{"compound": "SnPbTl₂IBr₅", "space_group": "Pmmm, no. 47", "method": "DFT-PBEsol", "theoretical density [g cm⁻³]": 5.320, "mean NN distance [Å]": 3.089, "a [Å]": 5.724, "lattice constant b [Å]": 6.000, "c-axis lattice parameter [Å]": 11.46, "mean distance between the thallium site and the 12 closest atoms [Å]": 4.117}